## BaRh₅Sb₃ in Cmcm, #63, (001) facet
RPA, on RPBE's structures results
CO adsorption energy (RPA): -1.93 eV

## Ba₅Ge₂N₆ in C2/c, #15, Tc_Ge
the study of a defect (r2SCAN, against HSE06's band edges) results
ΔH_f of the defect at E_F = E_VBM + E_g/2 in its most favorable growth limit: 0.27 eV
E_form (lowest-energy defect site, midgap E_F, growth conditions favouring the defect): 0.27 eV

## Cu2GeTeS2 in Imm2
r2SCAN results
ρ: 5.19 g/cm³
E_compound − E_competing phases: 25 meV atom⁻¹
energy of cohesion: 3.61 eV per atom

## Na₄CoO₃ in Cc, #9
HSE06 results
theoretical E_g (direct): 2.82 eV

## BeGeAs₂ in I4̄2d, #122
r2SCANh results
magnetization M: 0.00 μ_B/atom

## ScCo3Zn9 in C2/m, (010) surface
r2SCAN results
surface formation energy: 1.47 J m⁻²

## CrFe₁₁Si₄ in P4mm, #99
r2SCAN results
rigidity modulus: 73 GPa
modulus of elasticity: 193 GPa

## Cd₃Zn₂TeSe₄ in Imm2, #44, Teᵢ
r2SCAN+rVV10 results
binding energy of a single interstitial Te atom: -1.93 eV
volume change on inserting one Te atom: 27.7 Å3
net spin moment change of the simulation cell after inserting one tellurium atom: 0.00 μB

## Fe₅Ir₇ in Cmmm, #65, (061) facet
r2SCAN results
work function: 5.11 eV

## Re₂N in P6₃/mmc, #194
PBEsol results
theoretical band gap: 0.00 eV

## Bi8PdSi7O28 in P1
r2SCAN results
incompressibility: 53 GPa

## GdRh3B in Pm-3m
r2SCAN results
incompressibility: 191 GPa